Computed values

Crystal & Space group & Case & Functional & Remark & Result & experiment \\
\hline
PdTeSe & P3m1 & - & r2SCAN+rVV10 & - & bulk modulus B$_0$ 67 GPa & - \\
Ni$_4$BaKP$_4$ & Cmmm & - & DFT-r2SCAN & - & calculated density 4.86 g/cm3; energy relative to competing phases 8 meV per atom; atomization energy per atom 4.24 eV/atom; total DOS at the Fermi energy 0.53 per eV per atom & - \\
GaPbO$_2$ & R$\bar{3}$m & - & DFT-r2SCAN & - & bulk modulus B$_0$ 139 GPa & - \\
In$_2$Ag$_7$Mg$_3$ & I4/mmm & - & DFT-r2SCAN & - & volume 18.3 Å^3/atom & - \\
Cu$_2$PdTi$_2$ & Immm & - & DFT-r2SCAN & - & volume 14.1 Å^3/atom & - \\
CuTmAs$_2$ & P4/nmm & - & DFT-r2SCAN & 4f moments left out & magnetic moment per atom 0.00 μB/atom & - \\
VCu$_{12}$As$_3$S$_{16}$ & R3c & - & DFT-r2SCAN & - & bulk modulus B$_0$ 69 GPa & - \\
Ta$_4$SiC$_2$ & Cmcm & (130) slab & the study of adsorption in BEEF-vdW (on RPBE's structures) & - & Bayesian error estimate for the CO adsorption energy (BEEF-vdW) 0.18 eV & - \\
La$_5$TlSe$_8$ & I$\bar{4}$ & - & r2SCAN+rVV10 & - & calculated density 6.67 g/cm3; energy relative to competing phases -8 meV per atom; atomization energy per atom 5.37 eV/atom & La5TlSe8 (Th3P4 type, I-43d): density 6.64 g/cm³ (X-ray) \\
WTa$_3$ & Immm & (010) slab & DFT-r2SCAN & - & WF 4.84 eV & - \\
TaAuBe & Cmcm & (010) surface & DFT-r2SCAN & - & energy of hydrogen adsorption with the regularized-restored SCAN (r²SCAN) functional -0.38 eV & - \\
titanium trisulfide & P2$_1$/m & scheme: MBD-FI, parts: layers & the tool for HSE06 with many-body dispersion & - & exfoliation energy per unit area from dispersion-uncorrected HSE06 -2.9 meV/Å² & - \\
Zn$_2$PdTi$_3$ & P4mm & - & r2SCAN+rVV10 & - & shear modulus G 63 GPa; Young's modulus of elasticity 165 GPa & - \\
Pt$_6$PdSb & Fm$\bar{3}$m & (110) slab & DFT-r2SCAN & - & surface formation energy 1.55 J m-2 & - \\
TlLu$_7$Y$_8$O$_{32}$ & Cm & - & DFT-r2SCAN & - & calculated density 7.30 g/cm3; energy relative to competing phases 26 meV per atom; atomization energy per atom 6.30 eV/atom & - \\
Zn$_{15}$Ir & P$\bar{6}$m2 & Cl$_{\mathrm{i}}$ center & DFT-r2SCAN & for that concentration alone, with the framework broken & interstitial chlorine binding energy 0.43 eV & - \\